| compound | system | theory | remark | result |
|---|---|---|---|---|
| hydroxylated (101) surface of α-cristobalite SiO2, 4.9 OH nm⁻², all single silanols | reaction Al-O-H* + HfCl4 → Al-O-HfCl3* + HCl (next cycle's ligand exchange; following O-H* + AlMe3 → O-AlMe2* + CH4 and then O-AlMe2* + H2O → O-AlMe(OH)* + CH4 and then O-AlMe(OH)* + H2O → O-Al(OH)2* + CH4; the grafted Al is bonded to one O and one OH of the surface), 1.63 nm² cell | ωB97M-V//r2SCAN+rVV10 | not checked against measurements | adsorption energy before reaction (negative if bound) -1.83 eV; reaction energy (from the separated reactants to the separated products) -0.49 eV; reaction energy (from the separated reactants to the separated products, at the best site found) -0.70 eV; reaction energy (from the separated reactants to the adsorbed products, before desorption) -0.81 eV; desorption energy of the gaseous product 0.32 eV |
| otherwise H-covered Ge(001) with a (2×1) reconstruction | reaction GeH4(g) → GeH3* + H* (dissociative adsorption) at the two atoms of one dimer (bare Ge and bare Ge), 2.56 nm² cell | HSE06-D3(BJ)//r2SCAN+rVV10 | not checked against measurements | adsorption energy before reaction (negative if bound) -0.47 eV; reaction energy (from the separated reactants to the product) -1.93 eV |
| α-AlF3(01-12) with one added AlF3 unit | ligand transfer F* + AlCl(CH3)2 → CH3* + AlFCl(CH3), which hands CH3 to the added Al atom (originally bonded to 5 F; already with 2 CH3 in place of as many F), 1.92 nm² cell | HSE06-D3(BJ)//r2SCAN+rVV10 | not checked against measurements | adsorption energy before reaction (negative if bound) -2.21 eV |
| amorphous form of HfF4 | ligand transfer F* + HCl → Cl* + HF, which hands Cl to a top Hf atom (originally bonded to 6 F), 1.39 nm² cell | RPBE//r2SCAN+rVV10 | not checked against measurements; one site of one small amorphous model | adsorption energy before reaction (negative if bound) 0.12 eV; reaction energy (from the separated reactants to the separated products) 0.33 eV; reaction energy (from the separated reactants to the adsorbed products, before desorption) 0.42 eV; desorption energy of the gaseous product -0.09 eV |